DFT results

Calculations on the etch step (*O)2Si(OH)2 + HF(g) → (*O)SiF(OH)2 + *OH (HF breaking the Si-O back bond, with a neighbouring group of the surface as the proton's relay) on silanol-terminated alpha-quartz SiO$_{2}$ (0001) surface, 9.7 OH nm⁻², all geminal (1.44 nm² cell) with ωB97M-V//r2SCAN+rVV10 (remark: r2SCAN+rVV10 missed its lab check on barriers; a higher saddle may lie on the way) yield an energy barrier from the adsorbed state of 1.83 eV, an E$_{TS}$ relative to the separated reactants of 1.37 eV and an E$_{b}$,rev of 0.86 eV.